First-principles data

amorphous In-Ga-Zn oxide (In:Ga:Zn = 1:3:2), 14 non-hydroxyl O atoms (those within 4 Å of the defect) at interstitial H (charge -1; as a hydroxyl; nearest metals Zn at 2.5 Å, In at 2.7 Å, Ga at 2.8 Å, In at 2.8 Å and In at 3.0 Å) / r2SCAN (remark: not checked against measurements; a learned potential made the glass; metals trap two of the electrons, and in HSE06 such forms are almost never as stable as charge +1; includes a lasting rearrangement of the glass; without the cell's charged background, about 0.2 eV higher per unit of positive charge) / mean initial-state O 1s binding-energy shift (relative to the same atoms without the defect): 0.00 eV
InGaZnO₄ (IGZO) in P2/m, Ga_In, row-ordered Ga/Zn, charge state 0, at the In site coordinated by 6 O (2.17–2.23 Å) / r2SCAN / Bader charge of Zn (mean over 2 atoms 3.5 Å from the defect's centre): 1.33 e / Bader charge of O (one atom 4.0 Å from the defect's centre): -1.30 e
surface reaction AlH(CH₃)₂Cl* + RuCl(CO)₃* ⟶ Al(CH₃)₂Cl* + RuHCl(CO)₃* on the Al-terminated RuAl(100) slab / harmonic transition-state theory on rev-vdW-DF2 (remark: this method missed its lab check on barriers; no saddle, as the path falls straight to the products) / log10 of the forward rate constant in s⁻¹ (200 °C, per site at unit coverages): 0.7 / log10 of the forward rate constant in s⁻¹ (300 °C, per site at unit coverages): 2.9 / log10 of the forward rate constant in s⁻¹ (400 °C, per site at unit coverages): 4.4 / log10 of the backward rate constant in s⁻¹ (300 °C, per site at unit coverages): 6.1
fluorine substituting for oxygen in amorphous indium gallium zinc oxide (In:Ga:Zn = 4:1:1), O site, first-shell In at 2.05, 2.18, 2.26 and 2.46 Å in the undefected cell / HSE06 (relaxed in HSE06) (remark: a learned potential made the glass; not checked against measurements; one site in one model) / transition level below conduction band (+1/-1): -1.13 eV
Σ41 (443)[1-10] symmetric tilt grain boundary in diamond-cubic Si / PBEsol (remark: not checked against measurements) / grain boundary energy: 0.408 J/m²
a free-standing (001) film of 6 cation layers cut from polar orthorhombic (Pca21) HfO2, polar axis c, 1×2 cell, with 2 × (OH⁻ added on the positive face and H⁺ added on the negative face), doped with 2 Dy for Hf and 1 O vacancy per 52 Å² cell, dopants in the outermost cation layer at the polarization's positive face / r²SCAN+rVV10 (remark: not checked against measurements; includes a lasting rearrangement of the host; sensitive to the arrangement of H; the k-mesh can miss a band edge; 4f levels left out) / ionisation energy (polarization's positive face): 6.60 eV / ionisation energy (polarization's negative face): 5.44 eV / electron affinity (polarization's positive face): 2.82 eV / electron affinity (polarization's negative face): 1.65 eV / calculated band gap (counting any surface states): 3.78 eV
aqueous conversion of [MoF3(OH)(H2O)2] (distorted octahedral, triplet) to [MoF3(OH)(H2O)2] (octahedral, singlet) / ωB97M-V/SMD//B3LYP-D4 with no outer waters (remark: not checked against measurements) / standard Gibbs energy change at 25 °C: 73.2 kJ/mol
antiparallel bilayer of HfS2 on H-MoTe2 midway between AbA BaC and AbA CbA stacking, stacking order: bottom → top, anions: uppercase, in-plane lattices: strained to match / LDA (remark: not checked against measurements; rough, as the gap is nearly or fully closed) / energy relative to AbA BaC stacking: 6.74 meV per unit cell / interlayer spacing between the facing atomic planes: 3.168 Å / electrostatic potential step (vacuum above minus below): -369.4 mV